When interstitial O in a stack of amorphous HfO2 and amorphous SiO2 between TiN(001) electrodes with 1.7 more O per nm² (10.5 Å from the electrode's outer plane at interface 1 (with the amorphous HfO2) and 1.7 Å from the boundary between the oxides, in the amorphous HfO2, 8.6×10¹³ per cm²) is calculated with r²SCAN (remark: one site in one model; the defect moves or rebonds away from this site; the charge is unsure), the charge state q(EF = EF,electrode) is -2 e.
When an O vacancy in a stack of amorphous SiO2 between W(110) electrodes with 1.8 more O per nm² (5.7 Å from the electrode's outer plane at interface 1, in the amorphous SiO2, at a site bonded to 2 Si, 8.8×10¹³ per cm²) is calculated with HSE (remark: one site in one model), the charge state q(EF = EF,electrode) is 0.00 e, the Bader electron transfer from the defect to the electrode is 0.01 and the shortest cross-vacancy Si-Si distance is 2.35 Å.
When interstitial F in a stack of orthorhombic Hf0.5Zr0.5O2 between TiN(111) electrodes with 5.6 more O per nm² (7.9 Å from the electrode's outer plane at interface 1, in the orthorhombic Hf0.5Zr0.5O2, 6.3×10¹³ per cm²) is calculated with LAK (remark: one site in one model; the oxide holds a little charge at the Fermi level), the charge state q(EF = EF,electrode) is -1 e.
We ran r²SCAN on interstitial O in a stack of monoclinic ZrO2(010) between TiN(001) electrodes with 5.5 extra O per nm² (inside the monoclinic ZrO2 film, 10.4 Å off the outer plane of electrode atoms at interface no. 1, 9.2×10¹³ defects per square centimeter) (remark: one site in one model; the defect moves or rebonds away from this site) and found that its charge state q(EF = EF,electrode) is -2 e, its Bader electron transfer from the defect to the electrode is -0.69, its Bader charge of the O atom is -1.29 e and its shortest bond length of the O atom, to Zr is 2.03 Å.